Calculated properties

Tl$_{2}$U$_{3}$WO$_{12}$ (P-1) | r2SCAN+U | formation energy per atom -2.69 eV/atom